Calculated properties

With DFT-PBE, we obtain for Hf6N2O9 [P1] a density of 9.69 g/cm3, a decomposition energy (negative if stable) of 56 meV per atom and an energy of cohesion of 7.57 eV atom⁻¹.
Calculations on Br4HgRb2 [P21/m] with r2SCAN+rVV10 yield a density of 4.50 g/cm3, a decomposition energy (negative if stable) of 16 meV per atom and an energy of cohesion of 2.57 eV atom⁻¹.